DFT results

| Compound | Space group | Functional | Result |
|---|---|---|---|
| Hf2NbSr3O9 | No. 123 | PBE | calculated density 6.811 g/cm^3; nearest-neighbor distance averaged over all atoms 2.221 Å; a-axis length 4.109 Å; lattice constant c 12.37 Å; ⟨dNN⟩ (Hf site, 6-fold coordination) 2.062 Å |
| AgInNF | P3m1 | PBE+D3(BJ) | calculated density 5.931 g/cm^3; nearest-neighbor distance averaged over all atoms 2.187 Å; a-axis length 3.685 Å; mean distance between the In site and its first-shell neighbors 2.132 Å |